formula; symmetry; system; functional; remark; result
Mo₃Ti₂; R3̄m, #166; fixed V₂Mo₃ cell; DFT-r2SCAN; -; "mean distance to the nearest neighbour 2.618 Å; mean distance from the Ti site to its 14 nearest neighbours 2.844 Å"
CoIrTi₂; R3̄m, #166; -; DFT-HSE06; -; "density of states within about 0.4 eV of the Fermi level 0.320 states/eV per atom; largest spin moment on one atom 1.894 μB"
Mn2HgS2Te; Imm2; -; vdW-DF; not the ground state; net moment 1.66 μB per atom
Bi₂Ca₅O₂; P4/mmm, #123; ε_biax = +3.6% in the (001) plane; DFT-r2SCAN; -; "onset of strong absorption (10 per μm) 1.909 eV; reflectance at 589 nm 30.96 %; refractive index at 589 nm 3.341; extinction coefficient at 589 nm 0.717; refractive index at 193 nm 1.089; extinction coefficient at 193 nm 1.735"
LuMn4Cu3O12; Im-3; -; DFT-r2SCAN; -; energy of formation -1.88 eV per atom
AlLaTeSe; Pm, #6; uniaxially strained by -2.25% along [010]; DFT-PBEsol; -; calculated band gap 0.15 eV
BeHg3Se2Te2; Pmm2; -; PET-MAD-S 1.6 (machine-learned potential); -; lowest optical phonon at the zone centre (negative if imaginary) 16.58 cm⁻¹
V₂Hf₃Se₉Te; P3m1, #156; -; r2SCAN+rVV10; -; "lattice constant a 3.668 Å; lattice constant c 30.87 Å; density 6.810 g/cm³; mean distance to the nearest neighbour 2.618 Å"